Computed values

When BiMgBaF (space group P4/nmm) is calculated with HSE06 hybrid DFT, the total magnetic moment per atom is 0.00 μB/atom.
When Tl4CsBr3Cl2 (space group R-3m) is calculated with r2SCAN meta-GGA, the total magnetic moment per atom is 0.00 μB/atom.
We ran r2SCAN meta-GGA on AlP (aluminum monophosphide) (space group Pm-3n) and found that its total magnetic moment per atom is 0.00 μB/atom.
When KRuO2F (space group I41/a) is calculated with r2SCANh, the total magnetic moment per atom is 0.00 μB/atom.
We ran DFT (PBE) on Sn6Fe6Sc (space group P6/mmm) and found that its total magnetic moment per atom is 0.00 μB/atom.
We ran DFT (PBE) on LiTlS2 (space group I-42d) and found that its total magnetic moment per atom is 0.00 μB/atom.
When AgMnPdF5 (space group Pm) is calculated with r2SCAN+U, the total magnetic moment per atom is 0.00 μB/atom.
We ran r2SCAN0 on SrF2 (space group P-62m) and found that its total magnetic moment per atom is 0.00 μB/atom.
When BiSeCl (bismuth selenide chloride) (space group Pnma) is calculated with DFT (PBE), the total magnetic moment per atom is 0.00 μB/atom.
We ran r2SCAN+U on FeCuCaNaO4 (space group Pmmm) and found that its total magnetic moment per atom is 0.00 μB/atom.
When Bi2Li7S2Br9 (space group I4/mmm) is calculated with r2SCAN+D4, the total magnetic moment per atom is 0.00 μB/atom.
We ran r2SCAN+U+rVV10 on TiCl (titanium monochloride) (space group C2/m) and found that its total magnetic moment per atom is 0.00 μB/atom.